Simulation summary

Q: What does r2SCAN give for the (001) facet of Rb2TcBr2I4 (C2/m, no. 12) (d_slab = 18.9 Å) (remark: doubtful: a label or description may not fit the structure that was computed)?
A: The work function Φ is 5.36 eV.

Q: What does MS1 give for the (100) facet of NbPd (C2/m, no. 12) (d_slab = 18.1 Å)?
A: The average DOS within approximately ±0.2 eV of the Fermi level is 0.807 states/eV per atom.

Task: estimate the r2SCAN result for the (110) facet of Ag6ZnSn2 (Immm, no. 71) (d_slab = 8.5 Å).
Answer: work function Φ 4.23 eV

Task: estimate the PBEsol result for the Se(Cl) defect in a sheet of Li2HfCl6 (sublattice concentration 1/24).
Answer: EA 6.31 eV

Q: What does OFR2 give for the Li(Al) defect (site 1 of 2) in D022 TaAl3 (sublattice concentration 1/27)?
A: The average DOS within approximately ±0.4 eV of the Fermi level is 0.243 states/eV per atom.

Task: estimate the optB86b-vdW result for the neutral Vac(Ni) defect (site 2 of 3) in ScNi7 (P-6m2, no. 187) (in the scandium-rich limit, using a cell of 24 atoms) (remark: doubtful: it includes the strain energy of another functional's geometry).
Answer: formation energy 0.86 eV

Q: What does PBEsol give for the neutral N(i) defect in In6GaAlN8 (P3m1, no. 156) (32-site supercell, all Δμ = 0 relative to the elemental phases) (remark: doubtful)?
A: The formation energy is 3.66 eV.

Q: What does HSE06 give for the neutral Cu(Ge) defect in CuGe (P63/mmc, no. 194) (32-atom supercell)?
A: The average DOS within approximately ±0.4 eV of the Fermi level is 0.266 states/eV per atom.

Task: estimate the vdW-DF-cx result for the Au(Cu) defect in Co2AgCu (I4/mmm, no. 139) (sublattice concentration 1/9) (remark: doubtful: it includes the strain energy of another functional's geometry).
Answer: energy of substitution 0.15 eV

Task: estimate the HSE06 result for VRhSb (F-43m).
Answer: average DOS within approximately ±0.4 eV of the Fermi level 0.509 states/eV per atom, spin polarization ratio near the Fermi energy 27.85 % and highest spin magnetic moment among all atomic sites 1.703 Bohr magnetons

Task: estimate the SevenNet-l3i5 (machine-learned potential) result for the Au(Pd) defect (12-fold site) in Pd5AgSi (P4/mmm, no. 123) (sublattice concentration 1/20).
Answer: energy of substitution -0.09 eV

Q: What does r2SCAN give for the neutral Cu(Te) defect (next to 3 Cu and 1 In) in CuInTe2 (Pmn21, no. 31) (32-atom supercell)?
A: The largest host-atom relaxation distance is 2.752 angstrom.